Computed values

L12 LaTl3(111) slab, 8.3-Å-thick slab
functional: GGA-PBEsol
work function: 3.56 eV

rock-salt zirconium(III) nitride(001) slab, 20.5-Å-thick slab
functional: GGA-PBEsol
work function: 2.30 eV
experimental value: ZrN (Fm-3m): work function 3.9 eV

Zr4S4Te3Se, ultrathin sheet
functional: r²SCAN
work function: 5.21 eV

trigonal CoNi2Al3(10-10) slab (No. 164), 10.5-Å-thick slab
functional: GGA-PBEsol
work function: 4.48 eV

titanium disilicide, film, in (010) orientation,, around 8 angstroms thick, outermost silicon swapped out for germanium
functional: DFT-LDA
work function: 4.76 eV

trigonal VSn3S8 (No. 164), ultrathin sheet, 1L
functional: PBE+D3(BJ)
remark: doubtful: the cell's symmetry or starting geometry may have kept it from a lower structure
work function: 6.30 eV

TiMoN (I-4m2), (100) surface, 8.5 Å film
functional: r²SCAN
work function: 3.74 eV

PbGeO4, (010) film, about 10 Å thick ({110} on the underlying tetragonal axes), with Se for the outermost O
functional: GGA-PBE
work function: 5.85 eV